First-principles data

Calculations on an O atom (in C4H12NO3Si; bonded to H and O; donating an H bond to O) of the adsorbed product of the step O-SiH2(NEt2)* + O3 → O-SiH2(NEtCHMe-OOOH)* (earlier: SiH2(NEt2)2 binds at O-H and loses NEt2 as HNEt2) on hydroxylated α-cristobalite SiO2(101) (single silanols, 4.9 OH/nm²) (coverage = 0.61/nm2) with r²SCAN on r²SCAN+rVV10 geometries (remark: the product may have lower forms) yield a Bader atomic charge q(O) in the electronic ground state of -0.62 e.
Calculations on the aqueous cleavage of the Si-O bond of Si(OH)F2-OSiH3 (a cluster model of SiO2) by water (1 further explicit water, in pure water, associative path) with ωB97M-V/SMD//B3LYP-D4 (remark: this method missed its lab check) yield a free energy of activation ΔG_act (25 °C, max. rise from reactants or any prior minimum) of 63.6 kJ/mol and a log10 of the Eyring rate constant per bond (s⁻¹) in pure water at 25 °C of 1.7.
With HSE06 on r²SCAN geometries, we obtain for GaP (F-43m) with Te replacing 3.12% of the P atoms (7.7×10²⁰ cm⁻³) (periodic charge-neutral doping, pristine r2SCAN lattice constants, SOC not included) (remark: not checked against measurements) an undoped-host L-valley offset EL − Ec of 0.240 eV, a L-valley energy relative to the conduction band edge (doped minus undoped) of 0.061 eV, a position of the Γ conduction-band minimum relative to Ec before doping of 0.508 eV and a dopant-induced change in the offset of the zone-center conduction valley from the band edge of 0.076 eV.
Calculations on the etch step *InF + F2(g) → *InF-F + F (on 1 As), where F is shared with In (F2 splitting its F-F bond; once the site has reacted with 1 F2) on bare InAs(110) (1.57 nm² cell) with ωB97M-V//r²SCAN+rVV10 (remark: not checked against measurements) yield a reaction energy from the separated reactants to the product of -5.60 eV.
Calculations on gaseous Ti(vinyl)(NMe2)3⁻ (doublet, anion of: tris(dimethylamido)(vinyl)titanium) with ωB97X-D3(BJ) yield a lowest Hirshfeld group spin population among the N(CH3)2 ligands of 0.02 and a maximum Hirshfeld spin population on a single dimethylamido ligand of 0.03.
Calculations on zinc blende ZnO with Na on 16.7% of the cation sites and In on 16.7% of the cation sites (stress-free, one quasi-random Zn32Na8In8O48 cell) with r2SCAN (remark: not checked against measurements) yield a lattice constant a of 4.694 Å.
With G0W0@ωB97X-D3(BJ)//ωB97X-D3(BJ), we obtain for gaseous ZnMe(NHtBu) (name: (tert-butylamido)(methyl)zinc) (remark: not checked against measurements) a binding energy of the occupied level numbered 14 from the HOMO, degenerate sets counted once of 16.6 eV, a binding energy of the occupied level numbered 15 from the HOMO, degenerate sets counted once of 16.7 eV, a binding energy of the occupied level numbered 16 from the HOMO, degenerate sets counted once of 18.2 eV, a binding energy of the occupied level numbered 17 from the HOMO, degenerate sets counted once of 21.9 eV, a binding energy of the occupied level numbered 18 from the HOMO, degenerate sets counted once of 22.3 eV and a binding energy of the occupied level numbered 19 from the HOMO, degenerate sets counted once of 23.6 eV.
Calculations on CH2CHCH on nickel-terminated δ-Ni2Si(100) (axes b < a < c) with a pre-existing silicon coverage of 11.5 atoms per nm² (1.05 nm² of surface per periodic cell) with optB88-vdW//rev-vdW-DF2 (remark: the same calculation in rev-vdW-DF2 missed its lab check on clean surfaces; the surface itself rearranges) yield a reaction energy of formation from gaseous CH4 and gaseous H2 of 2.08 eV and a shift in adsorption energy vs. the clean surface (positive if weaker) of -0.79 eV.